Q: What does DFT (r2SCAN) give for a Zn atom (with a share of the trapped electrons; neighbours O at 1.98, 2.00 and 2.01 Å; nearest metal In at 2.58 Å; 1.82 Å from the defect) at an O vacancy (charge 0; the missing O was bonded to 2 In and 2 Zn; nearest metals In at 1.8 Å, Zn at 1.8 Å, Zn at 2.5 Å, In at 2.7 Å and Zn at 3.1 Å) in amorphous In-Zn mixed oxide with a molar In-to-Zn ratio of 1:2 (remark: a learned potential made the glass)?
A: The additional s electron count in the atom's sphere compared with its defect-free value is 0.05.